Computed values

With HSE06, we obtain for C on Si's site next to interstitial Cu in α-quartz SiO2 [P3221] (charge 0, spin 1/2, about C2 symmetry, nucleus: Si with 4 O at 1.59 to 1.67 Å, 3.76 Å from the atom with the most spin, mean of 2 alike) (remark: the isotropic part lacks core polarization) an eigenvalue of A(²⁹Si) closest to zero of 0.25 MHz, a ²⁹Si principal hyperfine coupling constant (intermediate in magnitude) of 1.00 MHz and a ²⁹Si A-tensor eigenvalue of greatest magnitude of 1.24 MHz. Calculations on a native Si interstitial (Siᵢ) in 4H-carborundum [P6₃mc] (4H polytype, charge -1, spin 1/2, about C1 symmetry, nucleus: Si with 4 C at 1.79 to 1.89 Å, 2.82 Å from the atom with the most spin) with HSE06 (remark: this charge is never the stable one; the isotropic part lacks core polarization) yield an eigenvalue of A(²⁹Si) closest to zero of -16.3 MHz, a ²⁹Si principal hyperfine coupling constant (intermediate in magnitude) of -16.5 MHz and a ²⁹Si A-tensor eigenvalue of greatest magnitude of -22.1 MHz. Calculations on the complex formed by As at a substitutional site and Pt at a substitutional site (As_Si–Pt_Si) in c-elemental silicon (charge -1, spin 1, about C3v symmetry, nucleus: Si with 3 Si at 2.34 to 2.36 Å and 1 As at 2.37 Å, 3.88 Å from the atom with the most spin, mean of 3 alike) with HSE06 (remark: the ground state is unsure; sensitive to the k-mesh; rough, as it's sensitive to the k-mesh; the isotropic part lacks core polarization) yield an eigenvalue of A(²⁹Si) closest to zero of -8.92 MHz, a ²⁹Si principal hyperfine coupling constant (intermediate in magnitude) of -9.04 MHz and a ²⁹Si A-tensor eigenvalue of greatest magnitude of -12.7 MHz. With HSE06, we obtain for a substitutional Ti impurity at the Si site (Ti_Si) in disilicon dinitride oxide [Cmc2₁] (charge -2, spin 1, about C1 symmetry, nucleus: Si with 1 O at 1.64 Å and 3 N at 1.64 to 1.75 Å, 3.01 Å from the atom with the most spin) (remark: this charge is never the stable one; the ground state is unsure; the isotropic part lacks core polarization) an eigenvalue of A(²⁹Si) closest to zero of -13.8 MHz, a ²⁹Si principal hyperfine coupling constant (intermediate in magnitude) of -14.8 MHz and a ²⁹Si A-tensor eigenvalue of greatest magnitude of -15.9 MHz. Calculations on the complex formed by a substitutional C impurity at the Si site and a Si vacancy (C_Si–V_Si) in zinc-blende Si₀.₅Ge₀.₅ (an ordered alloy, charge +1, spin 1/2, about Cs symmetry, nucleus: Si with 4 Ge at 2.39 to 2.44 Å, 5.63 Å from the atom with the most spin) with HSE06 (remark: sensitive to the k-mesh; the isotropic part lacks core polarization) yield an eigenvalue of A(²⁹Si) closest to zero of -12.5 MHz, a ²⁹Si principal hyperfine coupling constant (intermediate in magnitude) of -12.6 MHz and a ²⁹Si A-tensor eigenvalue of greatest magnitude of -20.5 MHz. With HSE06, we obtain for H in an interstitial position (Hᵢ) in beta-trisilicon tetranitride [P6₃/m] (charge 0, spin 1/2, about C3h symmetry, nucleus: Si with 4 N at 1.73 to 1.74 Å, 3.06 Å from the atom with the most spin, mean of 6 alike) (remark: this charge is never the stable one; the isotropic part lacks core polarization) an eigenvalue of A(²⁹Si) closest to zero of 0.32 MHz, a ²⁹Si principal hyperfine coupling constant (intermediate in magnitude) of 0.43 MHz and a ²⁹Si A-tensor eigenvalue of greatest magnitude of -1.44 MHz. Calculations on the complex formed by a substitutional Si impurity at the Ga site and a Ga vacancy (Si_Ga–V_Ga) in α-gallium mononitride (charge +1, spin 3/2, about C1 symmetry, nucleus: Si with 4 N at 1.71 to 1.81 Å, part of the defect, 5.15 Å from the atom with the most spin) with HSE06 (remark: a state with opposed spins is lower; the ground state is unsure; the isotropic part lacks core polarization) yield an eigenvalue of A(²⁹Si) closest to zero of 0.98 MHz, a ²⁹Si principal hyperfine coupling constant (intermediate in magnitude) of 1.28 MHz and a ²⁹Si A-tensor eigenvalue of greatest magnitude of 1.34 MHz.